Calculated properties

[DFT (r2SCAN)] CrBa2S4 (P21/m, no. 11): volume per atom = 27.5 Å³/atom
[DFT (r2SCAN)] Sr11Si4O19 (I-4m2, no. 119): volume per atom = 16.1 Å³/atom
[DFT (r2SCAN)] Sn11GdSr4O16 (P1, no. 1): volume per atom = 18.6 Å³/atom
[DFT-PBEsol] Rh2ErSi3 (P6/mmm, no. 191): volume per atom = 15.4 Å³/atom
[r2SCAN+rVV10] Bi4InZr3Cs (P6/mmm, no. 191): volume per atom = 33.6 Å³/atom
[DFT (r2SCAN)] CuK15Si16O16N16 (P1, no. 1): volume per atom = 13.3 Å³/atom
[r2SCAN+U] Mg32PtV7O40 (P2/m): volume per atom = 9.6 Å³/atom
[r2SCAN+rVV10] Bi5Pb4Te5 (Imm2, no. 44): volume per atom = 34.4 Å³/atom
[HSE06+D3] Li4NaCs2SbTe2 (R3m, no. 160): volume per atom = 27.9 Å³/atom
[DFT (r2SCAN)] Zn9Ni4Ca (I4/mcm, no. 140): volume per atom = 14.2 Å³/atom
[r2SCAN+U] WNbCuO6 (R3, no. 146): volume per atom = 12.0 Å³/atom
[DFT (r2SCAN)] Pt2Sc4Th2SrBaGe2N2 (Pmma, no. 51): volume per atom = 22.3 Å³/atom
[hybrid DFT (HSE06)] PbAs2O6 (P-31m, no. 162): volume per atom = 12.7 Å³/atom
[DFT (r2SCAN)] Zr2YLaS6 (P21/m, no. 11): volume per atom = 21.9 Å³/atom
[DFT (r2SCAN)] Ga2SiO5 (Pnma, no. 62): volume per atom = 11.2 Å³/atom
[DFT (r2SCAN)] TiB2O5 (Pbcn): volume per atom = 10.4 Å³/atom